DFT results

compound  case  functional  result
[Mn(NH₃)₂(H₂O)₄]2+ in water  high-spin octahedral, S = 5/2  B3LYP-D4/C-PCM with no outer waters  manganese–nitrogen bond distance for the ammine ligand 2.229 angstrom; shortest Mn–OH2 bond length 2.254 angstrom; longest Mn–water bond distance 2.264 angstrom
[Mn(NH₃)₂(OH)(H₂O)₂]⁺ in aqueous solution  trigonal bipyramidal, sextet  B3LYP-D4/C-PCM with no outer waters  manganese–nitrogen bond distance for the ammine ligand 2.206 angstrom; length of the Mn–O(H) bond 1.995 angstrom; Mn–OH2 bond length 2.309 angstrom